Simulation summary

orthorhombic Br2 Hf1 Mn1 O2 (space group Pmm2, orthorhombic) (uniaxially strained by +1.2% along [010]) was studied in rev-vdW-DF2, where its atomic volume equals 20.4 Å3/atom.